Within rev-vdW-DF2, Cl atom adsorbed on the Al/Sc-terminated (111) surface of Al<sub>3</sub>Sc is found to have a smallest bond length between Cl of the adsorbate and Al of the surface of 2.45 Å and a smallest bond length between Cl of the adsorbate and Sc of the surface of 2.52 Å.
AlMe2Cl adsorbed on amorphous Al2O3 with 7.2 F per nm² (associative (non-dissociative) adsorption at 0.90 nm⁻²) was studied in r2SCAN+rVV10 (remark: one small patch, and a learned potential made the glass; the surface is metastable, as it has a lower form; a bond of the surface opens), where its shortest Cl_ads–Al_surf bond distance equals 2.30 Å, its shortest Al_ads–F_surf bond distance equals 1.84 Å and its largest Δr(Al–Cl) upon adsorption equals 0.229 Å.
Within rev-vdW-DF2, Ni(tmeda)(C2H5)Cl adsorbed on Al/Ni-terminated NiAl(110) (tmeda: tetramethylethylenediamine) is found to have a smallest bond length between Cl of the adsorbate and Al of the surface of 2.46 Å, an internal Ni-C bond length of the adsorbate of 1.93 Å, a longest intra-adsorbate C-C bond length of 1.52 Å, a max. Ni-N bond length (adsorbate) of 2.10 Å, a max. C-N bond length (adsorbate) of 1.50 Å and an internal Ni-Cl bond length of the adsorbate of 2.19 Å.